First-principles data

With WC, we obtain for the neutral Y vacancy (V_{Y}) (site 2 of 2) in ordered YTa0.5Nb0.5O4 (C2, No. 5) (24 atoms per supercell) a net spin moment of the cell of 2.987 μB and a largest spin moment on one atom of 0.393 μB.
Calculations on δ-AuSn with LDA (remark: doubtful) yield a density of states within about 0.4 eV of the Fermi level of 0.309 states/eV per atom.
With PET-MAD-S 1.6 (machine-learned potential), we obtain for In4BiP3 (I4mm, No. 107) a shear modulus (Hill average) of 13.73 GPa, a Young's modulus (Hill average) of 36.33 GPa and a highest zone-centre vibration of the computed cell of 253.0 cm⁻¹.
Calculations on the (11-20) surface plane of TiMoC (P3m1, No. 156) (film thickness 6.0 Å) with PBEsol yield a mean distance to the nearest neighbour of 2.037 Å, a distance between the film's outermost nuclei of 4.494 Å and a shortest distance between two atoms of 1.968 Å.
Calculations on Fe8PbSbAs2 (I4mm, No. 107) with MACE-MPA-0 (machine-learned potential) yield a bulk modulus of 73 GPa.
Calculations on the (100) surface of marcasite-type FeSe2 (Pnnm) (11.8 Å film) with PBEsol yield a surface energy of 1.78 J/m2.
Calculations on ordered Cs6OBr2.5Cl1.5 (R32, No. 155) with r²SCAN yield a calculated band gap of 2.42 eV.
With PBEsol, we obtain for a substitutional Ag impurity at the Pt site (Ag_{Pt}) in PtNiSi2 (P4mm, No. 99) (1 out of 8) a density of states within about 0.4 eV of the Fermi level of 0.322 states/eV per atom.